First-principles data

At the DFT-HSE06 level, NaBaLaWO6 (Pc) shows a computed band-gap energy of 4.82 eV.
At the DFT-r2SCAN level, V₂W₂IrPt₃ (I-4m2) shows a magnetic moment of 0.00 μ_B/atom.
At the DFT-HSE06 level, Y₂Ti₃O₉ (Pnma) shows a computed band-gap energy of 3.88 eV.
At the DFT-r2SCAN level, the (20-25) Y₃AlThGe₃O₁₄ surface (R-3m) shows a surface formation energy of 1.30 J m⁻².
According to DFT-r2SCAN, Mn₄Co₄Rh₄SnSb₃ (Cmmm) has a computed band-gap energy of 0.00 eV.
At the DFT-r2SCAN level, the (211) surface of chalcopyrite LiInSe2 (I-42d) shows a surface formation energy of 0.58 J m⁻².
At the DFT-HSE06 level, Ba7SrPb6Ti2O24 (R3) shows a heat of formation of -2.06 eV per atom.
According to DFT-HSE06, Mo₄S₃₅ (P-1) has a computed minimum direct band gap of 2.01 eV.
According to DFT-HSE06, ScSiTeSe₂ (P-1) has a computed minimum direct band gap of 1.79 eV and a computed SOC-corrected band gap of 1.50 eV.
At the DFT-r2SCAN level, MnAlSi₆₂ (R3m) shows an atomic volume of 20.3 A^3/atom.
At the DFT-r2SCAN level, CsNdZnTe3 (Cmcm) shows a density of 5.20 g/cm³ and an E_compound − E_competing phases of -10 meV/atom. Experimentally, CsNdZnTe3 (Cmcm) has a density of 5.45 g/cm³ (orthorhombic, 153 K, calculated from X-ray cell).
According to r²SCAN+rVV10, the (131) Sr₅GeTe₃ surface (Cmcm) has a surface formation energy of 0.56 J m⁻².